Computed values

C14H14Cl2N2OZn [P-1], P = 2 GPa
functional: DFT (LDA)
remark: doubtful
hole effective mass (harmonic mean over directions): 1.712 m_0

BeSnGe2As4 [I-42m]
functional: DFT-PBEsol
average DOS within approximately ±0.2 eV of the Fermi level: 0.445 states/eV per atom

ZrHfSe2Te2 [P2/m], +3% axial strain in the [100] direction
functional: HISS
computed direct gap E_g,dir: 0.466 eV

Ru4NiAl5 [C2/m], -3% axial strain in the [010] direction
functional: DFT-r2SCAN
computed bandgap: 0.0 eV